DFT results

At the r2SCAN (on a learned potential's structures, which DFT didn't relax again where its forces were small, with any size correction from that potential's own relaxations) level, pseudobrookite-type Sc2TiO5 (ion: H, by: interstitial, directions: 1) shows a migration energy Em of H_i along the easiest route of 0.497 eV.

At the r2SCAN (on a learned potential's structures, which DFT didn't relax again where its forces were small, with any size correction from that potential's own relaxations) level, tetragonal Mo2 O6 Ta1 (space group P4_2/mnm) shows a migration energy Em of H_i along the easiest route of 1.06 eV.

According to r2SCAN (on a learned potential's structures, which DFT didn't relax again where its forces were small, with any size correction from that potential's own relaxations), CeHf3O8 (space group P-1) has a migration energy Em of H_i along the easiest route of 0.555 eV.

At the r2SCAN (on a learned potential's structures, which DFT didn't relax again where its forces were small, with any size correction from that potential's own relaxations) level, rock-salt CaO (space group Fm-3m) (ion: H, by: interstitial, directions: 1) shows a migration energy Em of H_i along the easiest route of 0.662 eV.

At the r2SCAN+U (on a learned potential's structures, which DFT didn't relax again where its forces were small, with any size correction from that potential's own relaxations) level, orthorhombic Ge1 Mn1 O4 Zn1 (space group Pnma) shows a migration energy Em of H_i along the easiest route of 0.242 eV.

At the r2SCAN (on a learned potential's structures, which DFT didn't relax again where its forces were small, with any size correction from that potential's own relaxations) level, monoclinic monocalcium aluminate (CaAl2O4) (space group P2_1) (ion: H, by: interstitial, directions: 1) shows a migration energy Em of H_i along the easiest route of 0.856 eV.

At the r2SCAN (on a learned potential's structures, which DFT didn't relax again where its forces were small, with any size correction from that potential's own relaxations) level, wolframite-type indium tantalate shows a migration energy Em of H_i along the easiest route of 0.824 eV.

At the r2SCAN (on a learned potential's structures, which DFT didn't relax again where its forces were small, with any size correction from that potential's own relaxations) level, orthorhombic B2 Ge1 O8 Sm2 (space group Pbcn) shows a migration energy Em of H_i along the easiest route of 1.303 eV.

According to r2SCAN (on a learned potential's structures, which DFT didn't relax again where its forces were small, with any size correction from that potential's own relaxations), triclinic lithium samarium tungstate (LiSmW2O8) (space group P-1) has a migration energy Em of H_i along the easiest route of 0.623 eV.

According to r2SCAN+U (on a learned potential's structures, which DFT didn't relax again where its forces were small, with any size correction from that potential's own relaxations), triclinic iron pyroborate (Fe2B2O5) (space group P-1) has a migration energy Em of H_i along the easiest route of 0.217 eV.

According to r2SCAN+U (on a learned potential's structures, which DFT didn't relax again where its forces were small, with any size correction from that potential's own relaxations), orthorhombic CrVO4 (space group Cmcm) (ion: H, by: interstitial, directions: 1) (remark: here with no correction for the supercell's size) has a migration energy Em of H_i along the easiest route of 0.209 eV.

At the r2SCAN+U (on a learned potential's structures, which DFT didn't relax again where its forces were small, with any size correction from that potential's own relaxations) level, monoclinic iron(II) titanate (FeTiO3) (space group Cc) shows a migration energy Em of H_i along the easiest route of 0.488 eV.